1. Co (space group P63/mmc), free-standing 1.05 nm diameter [0001] nanowire, 33 atoms per repeat, 300 K, current along the wire: RPBE on rescaled PBEsol geometries (remark: not checked against measurements; a lower magnetic state may have been missed; the k-mesh may miscount a channel) G_ball 8.63 G₀, ballistic conductance per unit area 0.740 ×10¹⁵ S/m², ratio of ballistic conductance per cross-sectional area to that of the bulk 0.554, ratio of electrical conductivity to that of the bulk for a common constant relaxation time 0.523, G↑/(G↑ + G↓) in the ballistic limit (↑ = majority spin) 40 %